Compound; Space group; Case; Method; Remark; Result
gaseous AsF2Cl; -; name: chlorodifluoroarsine; binary-encounter-Bethe (BEB) theory on Hartree-Fock orbitals with an ωB97M-V threshold; not checked against measurements; "total electron ionization (EI) cross-section maximum 7.51 Å²; electron energy at the peak of the ionisation cross section 89 eV"
gaseous Al(OH2); -; name: aquaaluminium; ωB97M-V//ωB97X-D3(BJ); "not checked against measurements; a structure keeps a stray imaginary mode; the neutral has a lower form"; "vertical ionisation energy (VIE) 4.82 eV; adiabatic IP 4.82 eV; adiabatic electron affinity EA_ad (anion undergoes rearrangement) 2.80 eV"
1T-HfS2; P-3m1; interstitial Zn; DD-RSH-CAM; -; minimum Zn–S interatomic distance in charge state +2 2.52 angstrom
a-InGaZnO4 cooled at a rate of 270 × 10¹² K/s; -; "O atom (bonded to 2 In and 1 Zn; 3.04 Å from the defect) at an O vacancy (charge 0; the missing O was bonded to 2 In and 2 Zn; nearest metals Zn at 1.7 Å, In at 1.9 Å, In at 2.1 Å, Zn at 2.6 Å and Zn at 3.2 Å)"; DFT (r2SCAN); "not checked against measurements; a learned potential made the glass; with the core hole its sign may differ"; "initial-state chemical shift of the O 1s binding energy from its mean in the defect-free film -0.24 eV; initial-state ΔBE(O 1s) vs. the same atom without the defect 0.10 eV"
Si; -; substitutional C atom adjacent to a substitutional Sb atom (C_Si–Sb_Si), charge -1, Cs but nearly C3v symmetry, local vibrational mode: the 2nd highest of 2; RPBE at r2SCAN's lattice; -; harmonic vibrational frequency (64-site supercell, single k-point) 679 cm^-1
amorphous 2:1:1 indium-gallium-zinc oxide; -; "O atom (neighbours Zn at 1.96 Å (which has 4 O), Zn at 2.23 Å (5 O), In at 2.24 Å (4 O), In at 2.28 Å (6 O); 2.89 Å from the defect) at an O vacancy holding one H (charge +1; as H on metal; the missing O was bonded to 2 In and 1 Ga; nearest metals In at 2.1 Å, In at 2.4 Å, Zn at 2.6 Å, Ga at 2.7 Å and Zn at 3.1 Å)"; DFT (r2SCAN); "such values missed their lab check; a learned potential made the glass; the sign means little, as η is near 1"; "C_Q(¹⁷O) 1.02 MHz; η (EFG) 0.97"
hexagonal Ru; P63/mmc; adsorbed atomic N on the (0001) surface, unreconstructed, B-type step (close-packed, triangular microfacet) on the vicinal (01-19) surface, mean terrace width 10.5 Å, alternating A and B steps, one N per 8.1 Å of step edge; DFT (PBEsol); not checked against measurements; "terrace-to-step segregation energy (lowest-energy site on each, positive for enrichment at steps) -0.31 eV; change in step energy per unit length on moving N from the terrace to the step 38 meV/Å; dilute-limit Boltzmann estimate of log10(best step site occupancy/best terrace site occupancy) at 25 °C -5.2; dilute-limit Boltzmann estimate of log10(best step site occupancy/best terrace site occupancy) at 200 °C -3.3; dilute-limit Boltzmann estimate of log10(best step site occupancy/best terrace site occupancy) at 400 °C -2.3"
thermal ALD of NiSi on Ni/Si-terminated NiSi(111) using NiCl2(tmeda) followed by SiH4; -; doses: 10 Pa for 2 s then 100 Pa for 10 s, with 5 s purges, tmeda: tetramethylethylenediamine; a mean-field microkinetic model on rev-vdW-DF2 (worse than guessing on published processes); "this model missed its lab check; growth from the precursor alone may be false; the model has no sink for the precursor's carbon, so any that stays limits growth; some by-products' volatility is assumed; rests on which adsorbates are assumed to crowd each other; a dose's limit may be the assumed depth at some temperatures"; low-temperature edge of the ALD window for temperatures scanned from 50 to 400 °C 200 °C
aqueous GeHF2-SiH3 + OH⁻ reaction (Ge–Si cleavage, SiGe cluster model); -; extra explicit waters: 3, etchant: 1 M, mechanism: associative; LC-ωPBE-D3(BJ)/SMD//B3LYP-D4; "this method missed its lab check; the change with temperature is unreliable; rough, as its top isn't a saddle; ωB97M-V's barriers for Ge and SiGe are far above those from measured etch rates"; base-10 logarithm of the per-bond Eyring rate in s⁻¹ at 80 °C and an etchant concentration of 1 mol L⁻¹ -8.4
dissociation of adsorbed AlH into adsorbed Al and H on Mo(110); -; -; harmonic transition-state theory on RPBE//rev-vdW-DF2; -; "log10 of the rate constant of the forward reaction in s⁻¹ at 200 °C 11.6; log10 of the rate constant of the forward reaction in s⁻¹ at 300 °C 11.8; log10 of the rate constant of the forward reaction in s⁻¹ at 400 °C 12.0; log10 of the backward rate constant in site⁻¹ s⁻¹ at 300 °C and unit coverages 9.3"
dissociation of adsorbed SiCl into adsorbed Cl and Si on Co(0001); -; -; r2SCAN+rVV10//rev-vdW-DF2; the same calculation in rev-vdW-DF2 missed its lab check; activation energy from the adsorbed reactant 0.44 eV
polar orthorhombic (Pca21) HfO2 with Si on 6.25% of the cation sites, with the dopants filling adjacent cation planes in turn, normal to the polar phase's b axis; -; stress-free, Hf30Si2O64 cell, uniform polarization reversal with the polar and spacer layers swapping roles; HSE06 on r2SCAN+rVV10 geometries; -; calculated E_gap (at the transition state) 6.21 eV